an O vacancy in amorphous In-Zn oxide (In:Zn = 1:1), 162-atom sample no. 2 by HISS + transition-state theory with r2SCAN prefactors (remark: a learned potential made the glass; not checked against measurements) => log₁₀(D / cm² s⁻¹) in charge state +2 at 100 °C -22.2
AlN(10-10) with every surface Al capped by one OH and every surface N by one H, reaction O-H* + TiCl4 → O-TiCl3* + HCl (first ligand exchange), 0.93 nm² cell by rev-vdW-DF2//r2SCAN+rVV10 (remark: not checked against measurements; other bonds change too) => reaction energy from separated reactants to separated products -0.64 eV, pre-desorption reaction energy E_rxn (vs. separated reactants) -0.98 eV, desorption energy E_des of the gaseous product 0.34 eV